Calculated properties

According to r2SCAN, the (010) surface of Si (elemental silicon) (space group #11) (d<sub>slab</sub> = 5.8 Å, hydrogen termination) has an E<sub>surf</sub> with the bulk solid and H<sub>2</sub> molecules as reference states of 0.099 J m-2. At the r2SCAN level, the (11-20) surface of SnGe3 (space group R3m) (6.3 Å film, hydrogen-capped) shows an E<sub>surf</sub> with the bulk solid and H<sub>2</sub> molecules as reference states of 0.333 J m-2.